Simulation summary

Within r2SCAN meta-GGA, Gd on Si's site in 3C-SiC (space group F-43m) is found to have a nearest-neighbor Gd-C distance (charge state 0) of 2.22 angstrom, an off-center distance of the Gd dopant, charge state 0 of 0.18 angstrom, a nearest-neighbor Gd-C distance (charge state -1) of 2.22 angstrom and an off-center distance of the Gd dopant, charge state -1 of 0.02 angstrom.